Compound & Space group & System & Method & Remark & Result \\
\hline
orthorhombic ZrAl & Cmcm & off-center substitutional C at the Al site & RPBE + defect scattering theory & not checked against measurements & orientationally averaged specific residual resistivity (dilute limit) 47.1 μΩ cm per at.% \\
bare amorphous InGaZnO4 & - & surface Zn atom (bonded to 3 O, and to O of the adsorbate; 1.8 Å below the adsorbate-free surface's top heavy atom) beside intact adsorbed Mo(CO)6, coverage 0.86 per nm² & r2SCAN ΔSCF on r2SCAN+rVV10 geometries & its lab check passed, but had no case like this; one small patch, and a learned potential made the glass; its calibration, in a metal, may not carry over & zinc 2p3/2 ionisation energy referred to the adsorbate-free surface's vacuum level after calibration against a single measured line 1027.77 eV \\
CH$_{3}$NC(CH$_{3}$)N adsorbed on the (100) facet of RuAl with Al as the terminating layer & - & - & RPBE//rev-vdW-DF2 & the same calculation in rev-vdW-DF2 missed its lab check; the program warned about an electronic state & formation energy (gas-phase references: CH$_{4}$, NH$_{3}$, H$_{2}$) 3.26 eV \\
tetragonal CaNi$_{2}$Ge$_{2}$ & I4/mmm & r²SCAN geometry & LAK & - & average Fermi velocity 5.68 ×10⁵ m/s \\
clean β-Ga$_{2}$O$_{3}$(010) slab & - & surface Ga atom (bonded to 3 O, and to Cl of the adsorbate; 0.1 Å above the adsorbate-free surface's top heavy atom; one of 2 alike) beside the adsorbed product of the step HfCl4 → HfCl3* + Cl*, surface coverage 0.73 nm⁻² & HSE06 ΔSCF on r2SCAN+rVV10 geometries & its lab check passed, but had no case like this; the surface is metastable, as it has a lower form; its calibration, in a metal, may not carry over; the product may have lower forms & gallium 2p3/2 ionisation energy referred to the adsorbate-free surface's vacuum level after calibration against a single measured line 1123.37 eV \\
amorphous HfO2 with 6.7 OH per nm² & - & reaction O-H* + WF6 → O-WF5* + HF, 1.19 nm² cell, gas at 10 Pa & transition-state theory on HSE06-D3(BJ)//r2SCAN+rVV10 & r2SCAN+rVV10 missed its lab check on sticking probabilities; a higher saddle may lie on the way; a lower path may exist; includes a rearrangement of the surface; one patch of a glass that a learned potential made & Arrhenius activation energy for reaction from the adsorbed state (250 °C) 0.96 eV; log k (base 10, k in s⁻¹) for the surface reaction from the adsorbed state at 250 °C 3.5 \\
ZnO & - & mercury-for-zinc substitution (HgZn), charge 0, atom: Zn with 4 O at 1.97 to 1.99 Å, 5.2 Å from the defect & r2SCAN ΔSCF & such values missed their lab check, which had only other elements & Zn 2p XPS chemical shift relative to the defect-free host 0.05 eV; initial-state term of ΔE$_{B}$(Zn 2p) (defective minus perfect crystal) 0.06 eV; core-hole screening component of the zinc 2p XPS chemical shift vs. the defect-free crystal -0.01 eV \\
native oxide of tungsten, modeled as amorphous WO$_{3}$ with 4.1 OH per nm² & - & reaction O-H* + MoCl5 → O-MoCl4* + HCl at a full inhibitor layer of butanethiol (bound by BuSH + OH* → C4H9S* + H2O; 4.1 per nm²), less one molecule per cell,, slab cell with a surface area of 1.46 nm² & optB88-vdW//r2SCAN+rVV10 & not checked against measurements; a structure isn't fully relaxed; one patch of a glass that a learned potential made & ΔE, separated reactants → separated products 0.47 eV \\